Calculated properties

compound, case, functional, remark, result
"m-HfO₂(001), bare and reconstructed, then with O replaced by 2 F at 11.4 per nm²", "recoil ejection of HfF from the surface, kick along the outward normal to the group HfF as a whole with ligands that it shared with its neighbours, which has 3 Hf-O, 3 Hf-F and 1 F-Hf bonds to the surface and whose Hf lies 1.41 Å below the highest atom, 1.06 nm² cell at 0 K", PBEsol on r2SCAN geometries, not checked against measurements, frozen-fragment dissociation energy for loss of neutral HfF 22.45 eV
Si(110) with one H on every top Si atom and 9.6 per nm² of further H added, "recoil ejection of SiH3 from the surface, kick along the outward normal to the group SiH3 as a whole, which has 1 Si-Si bond to the surface and whose Si lies 2.44 Å below the highest atom, 1.25 nm² cell at 0 K", PBEsol on r2SCAN geometries, the same calculation in r2SCAN missed its lab check on differences between elements' cohesive energies, frozen-fragment dissociation energy for loss of neutral SiH₃ 3.39 eV